Within rev-vdW-DF2, a single Cu adatom on Si(100)-(2×1), with one OH and one H on each dimer, and every OH on the same side of the row (no chemical reaction with the support) (remark: the same calculation in r2SCAN+rVV10 missed its lab check; an atom lies within the surface) is found to have an atomic binding energy to the surface, referenced to the atom in vacuum (positive if bound) of 1.83 eV.